In2GaAs3(100) slab (space group Cmc21, orthorhombic), 4.1 Å thin film
functional: rMS-RPBEl
remark: doubtful: it includes the strain energy of another functional's geometry
surface energy γ: 0.32 J m⁻²

indium(I) selenide(0001) slab (space group P63/mmc, hexagonal), 22.5 Å thin film
functional: hybrid DFT (HSE06)
calculated band gap: 0.00 eV

Ta3W3Mo2 (space group Amm2, orthorhombic), neutral antisite Mo on the Ta sublattice (Mo_Ta) (next to 2 Mo, 2 Ta and 4 W), 32-site supercell, all Δμ = 0 relative to the elemental phases
functional: DFT-PBEsol
formation energy E_f: 0.00 eV

LiSr2Fe2N3 (space group C2/c, monoclinic), neutral Sr vacancy (V_Sr), 32-site supercell, all Δμ = 0 relative to the elemental phases
functional: DFT-PBEsol
formation energy E_f: 2.78 eV

Ag3Zn3In (space group P63/m, hexagonal)
functional: hybrid DFT (HSE06)
density of states N(E) averaged over approximately EF ± 0.4 eV: 0.213 states/eV per atom

Cr5B2P (space group Fmmm), Mo substituting for Cr (9-fold site), 1 in 20
functional: DFT (r2SCAN)
energy of substitution: 0.01 eV

Hf2TiN(010) slab (space group Immm, orthorhombic), 4.1 Å thin film
functional: r2SCAN+SOC
electron work function: 3.29 eV

Fr2AgInCl6 (space group Fm-3m, cubic), O replacing Cl (O_Cl), 1 out of 24
functional: r2SCAN+D3(BJ)-ATM
calculated max. energy gap near EF: 1.613 eV
calculated E_LUMO − E_HOMO: 0.000 eV

CoGe2 (space group C2/m)
functional: DFT-PBEsol
ΔEf: -0.20 eV/atom

CrCo2GaC (space group P4/mmm, tetragonal), neutral antisite Ga on the Co sublattice (Ga_Co), simulation box of 30 atoms
functional: DFT-PBEsol
mean radial shift ⟨Δr⟩ of the defect's first neighbours (negative if inward): 0.061 angstrom
maximum host-atom displacement: 0.121 angstrom

calcium carbonate-IIIb, neutral Ca vacancy (V_Ca) (8-fold site), simulation box of 40 atoms
functional: DFT (r2SCAN)
cell spin magnetic moment: 2 Bohr magnetons
maximum local spin moment: 0.198 Bohr magnetons

Ti3Ta2Ru4Co (space group P4mm), neutral Ti-on-Ta antisite (site 1 of 2), 40-atom cell
functional: DFT-PBEsol
density of states N(E) averaged over approximately EF ± 0.4 eV: 0.840 states/eV per atom